Task: estimate the SCAN result for a neutral nitrogen interstitial defect in LaAuAl3 [No. 107] (supercell size: 25 atoms).
Answer: electronic DOS in a window of about ±0.4 eV centered on the Fermi energy 0.313 states/eV per atom

Task: estimate the SCAN result for germanium-site cadmium in dinickel germanide [No. 194] (x_Cd = 8.33%).
Answer: electronic DOS in a window of about ±0.4 eV centered on the Fermi energy 0.585 states/eV per atom